With harmonic transition-state theory on rev-vdW-DF2, we obtain for the reaction CH3C(CH2)CHC(CH2)(CH3)O* → dmpd* + O* on Ru(10-15) (dmpd: 2,4-dimethylpentadienyl) (remark: this method missed its lab check on barriers) a log10 of the forward rate constant in s⁻¹ (200 °C) of 7.1, a log10 of the forward rate constant in s⁻¹ (300 °C) of 8.2, a log10 of the forward rate constant in s⁻¹ (400 °C) of 9.0 and a log10 of the backward rate constant in s⁻¹ (300 °C, per site at unit coverages) of -8.5.
With harmonic transition-state theory on r2SCAN+rVV10//rev-vdW-DF2, we obtain for cleavage of bromine from surface-bound SiBrCl, with SiCl and Br both staying adsorbed, on C54-TiSi₂(111) terminated by silicon (remark: the same calculation in rev-vdW-DF2 missed its lab check on barriers; the saddle has no imaginary mode on a rigid slab; the saddle is mainly another motion than the bond's breaking) a log10 of the forward rate constant in s⁻¹ (200 °C) of 6.9, a log10 of the forward rate constant in s⁻¹ (300 °C) of 7.9, a log10 of the forward rate constant in s⁻¹ (400 °C) of 8.6 and a log10 of the backward rate constant in s⁻¹ (300 °C, per site at unit coverages) of 8.4.
Calculations on the decomposition of chemisorbed or physisorbed SiHF to surface-bound SiF and H on Ni/Si-terminated NiSi(111) with harmonic transition-state theory on r2SCAN+rVV10//rev-vdW-DF2 (remark: the same calculation in rev-vdW-DF2 missed its lab check on barriers; the surface itself rearranges) yield a log10 of the forward rate constant in s⁻¹ (200 °C) of 10.0, a log10 of the forward rate constant in s⁻¹ (300 °C) of 10.5, a log10 of the forward rate constant in s⁻¹ (400 °C) of 10.8 and a log10 of the backward rate constant in s⁻¹ (300 °C, per site at unit coverages) of 2.0.
With harmonic transition-state theory on r2SCAN+rVV10//rev-vdW-DF2, we obtain for the reaction TaI5* + AlH3* → AlH3I* + TaI4* on Al-terminated Al3Ta(110) (remark: the same calculation in rev-vdW-DF2 missed its lab check on barriers; further bonds break past the saddle) a log10 of the forward rate constant in s⁻¹ (200 °C, per site at unit coverages) of 7.1, a log10 of the forward rate constant in s⁻¹ (300 °C, per site at unit coverages) of 8.0, a log10 of the forward rate constant in s⁻¹ (400 °C, per site at unit coverages) of 8.6 and a log10 of the backward rate constant in s⁻¹ (300 °C, per site at unit coverages) of -2.3.
With harmonic transition-state theory on rev-vdW-DF2, we obtain for CNH₂(a) → NH₂(a) + C(a) on the copper (111) surface (remark: this method missed its lab check on barriers) a log10 of the forward rate constant in s⁻¹ (200 °C) of -12.4, a log10 of the forward rate constant in s⁻¹ (300 °C) of -8.1, a log10 of the forward rate constant in s⁻¹ (400 °C) of -5.0 and a log10 of the backward rate constant in s⁻¹ (300 °C, per site at unit coverages) of 6.1.
With harmonic transition-state theory on optB88-vdW//rev-vdW-DF2, we obtain for the step in which adsorbed CH₃NCH₂ and adsorbed O react to give adsorbed CH₃NCH and adsorbed OH on Mo(321) (remark: the same calculation in rev-vdW-DF2 missed its lab check on barriers) a log10 of the forward rate constant in s⁻¹ (200 °C, per site at unit coverages) of -1.0, a log10 of the forward rate constant in s⁻¹ (300 °C, per site at unit coverages) of 1.4, a log10 of the forward rate constant in s⁻¹ (400 °C, per site at unit coverages) of 3.1 and a log10 of the backward rate constant in s⁻¹ (300 °C, per site at unit coverages) of 3.7.
With harmonic transition-state theory on RPBE//rev-vdW-DF2, we obtain for the reaction Ti(CH3CH(CH3)O)4(NH)* → Ti(CH3CH(CH3)O)3(NH)* + CH3CH(CH3)O* on N/Ti-terminated TiN(100) a log10 of the forward rate constant in s⁻¹ (200 °C) of 4.1, a log10 of the forward rate constant in s⁻¹ (300 °C) of 5.6, a log10 of the forward rate constant in s⁻¹ (400 °C) of 6.7 and a log10 of the backward rate constant in s⁻¹ (300 °C, per site at unit coverages) of 3.0.
With harmonic transition-state theory on optB88-vdW//rev-vdW-DF2, we obtain for the reaction AlH(dmap)* → AlH* + dmap* on Al/Ni-terminated NiAl(110) (dmap: 1-dimethylamino-2-propoxide) (remark: the same calculation in rev-vdW-DF2 missed its lab check on barriers) a log10 of the forward rate constant in s⁻¹ (200 °C) of -3.6, a log10 of the forward rate constant in s⁻¹ (300 °C) of -0.6, a log10 of the forward rate constant in s⁻¹ (400 °C) of 1.5 and a log10 of the backward rate constant in s⁻¹ (300 °C, per site at unit coverages) of 6.8.
With harmonic transition-state theory on optB88-vdW//rev-vdW-DF2, we obtain for the reaction SiHOC(CF3)(CHC(CF3)(O))* → hfac* + SiH* on Rh(211) (hfac: hexafluoroacetylacetonate) (remark: the same calculation in rev-vdW-DF2 missed its lab check on barriers; a lower path, on which other bonds change too, may exist; the saddle is mainly another motion than the bond's breaking) a log10 of the forward rate constant in s⁻¹ (200 °C) of 1.5, a log10 of the forward rate constant in s⁻¹ (300 °C) of 3.4, a log10 of the forward rate constant in s⁻¹ (400 °C) of 4.7 and a log10 of the backward rate constant in s⁻¹ (300 °C, per site at unit coverages) of 0.5.
Calculations on the elementary step SiF(ads) + H(ads) → HF(ads) + Si(ads) on Ir(111) with harmonic transition-state theory on RPBE//rev-vdW-DF2 yield a log10 of the forward rate constant in s⁻¹ (200 °C, per site at unit coverages) of -10.9, a log10 of the forward rate constant in s⁻¹ (300 °C, per site at unit coverages) of -6.7, a log10 of the forward rate constant in s⁻¹ (400 °C, per site at unit coverages) of -3.7 and a log10 of the backward rate constant in s⁻¹ (300 °C, per site at unit coverages) of 8.5.
With harmonic transition-state theory on RPBE//rev-vdW-DF2, we obtain for the transfer of one hydrogen atom from adsorbed CNH₂ to the Mo/N-terminated β-Mo₂N(001) surface to leave adsorbed CNH a log10 of the forward rate constant in s⁻¹ (200 °C) of 1.4, a log10 of the forward rate constant in s⁻¹ (300 °C) of 3.6 and a log10 of the forward rate constant in s⁻¹ (400 °C) of 5.0.
With harmonic transition-state theory on RPBE//rev-vdW-DF2, we obtain for NH₃(a) + Cl(a) → NH₂(a) + HCl(a) on Al₃Ti(110) (Al-terminated) (remark: a lower minimum lies just before the saddle) a log10 of the forward rate constant in s⁻¹ (200 °C, per site at unit coverages) of -1.6, a log10 of the forward rate constant in s⁻¹ (300 °C, per site at unit coverages) of 0.8 and a log10 of the forward rate constant in s⁻¹ (400 °C, per site at unit coverages) of 2.4.
With harmonic transition-state theory on rev-vdW-DF2, we obtain for the reaction Al(CH3)2BrCl* → Al(CH3)2Cl* + Br* on Al-terminated γ-TiAl(110) (remark: this method missed its lab check on barriers) a log10 of the forward rate constant in s⁻¹ (200 °C) of 7.3, a log10 of the forward rate constant in s⁻¹ (300 °C) of 8.3, a log10 of the forward rate constant in s⁻¹ (400 °C) of 8.9 and a log10 of the backward rate constant in s⁻¹ (300 °C, per site at unit coverages) of 7.8.
With harmonic transition-state theory on optB88-vdW//rev-vdW-DF2, we obtain for the reaction AlH3(N(CH3)3)* → AlH2(N(CH3)3)* + H* on Al-terminated θ-CuAl2(001) precovered with 8.2 Cl per nm² (1.46 nm² cell) (remark: the same calculation in rev-vdW-DF2 missed its lab check on clean surfaces' barriers; the surface itself rearranges; the saddle has no imaginary mode on a rigid slab; the layer rearranges into a higher form than its reference, and a lower one may exist; may be too fast, as any rise to the separated fragments isn't counted) a log10 of the forward rate constant in s⁻¹ (200 °C) of 7.3, a log10 of the forward rate constant in s⁻¹ (300 °C) of 8.3 and a log10 of the forward rate constant in s⁻¹ (400 °C) of 9.1.
With harmonic transition-state theory on RPBE//rev-vdW-DF2, we obtain for Al(CH₃)Cl* → AlCl* + CH₃* on Al/Ir-terminated IrAl(110) (remark: no saddle was found on the path) a log10 of the forward rate constant in s⁻¹ (200 °C) of 7.6, a log10 of the forward rate constant in s⁻¹ (300 °C) of 8.5, a log10 of the forward rate constant in s⁻¹ (400 °C) of 9.1 and a log10 of the backward rate constant in s⁻¹ (300 °C, per site at unit coverages) of 7.3.
With harmonic transition-state theory on r2SCAN+rVV10//rev-vdW-DF2, we obtain for the elementary step CCN* + * → C2* + N* on RuAl(100) with Al termination (remark: the same calculation in rev-vdW-DF2 missed its lab check on barriers; a much lower path may exist) a log10 of the forward rate constant in s⁻¹ (200 °C) of -13.9, a log10 of the forward rate constant in s⁻¹ (300 °C) of -9.3, a log10 of the forward rate constant in s⁻¹ (400 °C) of -5.9 and a log10 of the backward rate constant in s⁻¹ (300 °C, per site at unit coverages) of -6.4.